Computed values

crystal  symmetry  case  theory  remark  calculated band gap [eV]  expt.
In4PAs2Sb  I-42m  (100) surface plane, 9.2 Å thin film  MS-B86bl  -  0.00  -
ZnPdLi2O4  P2/m  -  GW (G0W0@HSE06)  -  2.71  -
Ti2NbSi6  C222  -  HSE06  -  0.00  -
LaCu3Ge2  P63/mmc  (10-10) surface, 10.6 Å film  HSE12  -  0.00  -
In2Co3O8  C2/m  -  HSE06  doubtful  0.77  -
Ti3SiC  Pnma  (001) surface plane, 17.6 Å thin film  HSE06  -  0.00  -
Hf2YN3  P-3m1  (11-20) surface plane, 6.5 Å thin film  HSE06  -  0.00  -
InTl4Br5  I4/m  -  HSE06  -  2.60  -
Zn3BeSeTe3  Cm  -  HSE06  -  1.99  -
Y4N3  I4/mmm  (100) surface plane, 7.3 Å thin film  HSEsol  -  0.00  -
InAu5  P2/m  (110) surface plane, 11.4 Å thin film  HSE06  -  0.00  -
beta-tridymite SiO2  P63/mmc  -  PBEsol  -  5.48  SiO2 (phase not stated): band gap = 8.8 eV (approximate value)
Al5Fe3  P4/mmm  -  PBEsol+DMFT  -  0.00  -
NiTe  R3m  -  mBEEF  -  0.00  -
Pt4CuGa  C2/m  (100) surface, 16.5 Å film  optPBE-vdW  -  0.00  -
CrAgTe2  R-3m  -  r2SCAN+SOC  -  0.00  -
Co3Si  I4/mmm  (100) surface, 3.5 Å film  HSE06  -  0.00  bulk Co3Si (phase not stated): band gap = 0 eV (metallic, no gap)
LiCeCu2P2  -  (11-20) film, about 8 Å thick, with Lu for the outermost Ce  BEEF-vdW  -  0.00  -
Al2GaAuLa  Imm2  (100) surface plane, 4.3 Å thin film  HSE06  -  0.00  -
Ni4Pd  -  (110)-oriented slab, approximately 9 Å thick, {100} in cubic notation, with gold replacing the outermost palladium  HSE06  -  0.00  -
β-CrRbCl3  -  -  r2SCAN+rVV10  not the ground state  0.83  -
AlHg2Cu5  Fmmm  -  HSE06  -  0.00  -
Rh4MgSe8  F-43m  (001) surface plane, 15.6 Å thin film  PBEsol  -  0.00  -
BaMnAs2O8  C2/m  (110) surface, 8.9 Å film  r2SCAN  not the ground state  1.76  -
InSbSe2  R-3m  (11-20) surface plane, 18.7 Å thin film  HSEsol  -  0.00  -
Cd4SSe3  C2/m  -  HSE06  -  0.40  -
TlCsF2  C2/m  (001) surface plane, 10.8 Å thin film  HSE12s  -  4.58  -
Ag5Se  P-62m  (10-10) surface plane, 8.7 Å thin film  HSE06  -  0.00  -
Cu2GeSe3  Cmc21  (010) surface, 10.1 Å film  HSE06  -  1.35  bulk Cu2GeSe3 (Imm2): band gap = 0.8 eV (thermal gap)
Cd2Ag4Ge2SeSTe6  Pm  -  HSE12  -  0.73  -
CuKH2  C2/m  (110) surface plane, 4.2 Å thin film  PBEsol  -  1.53  -
CaRbSb  -  (100)-oriented slab, ~11 Å thick, outermost Ca replaced by Sr  HSEsol  -  1.36  -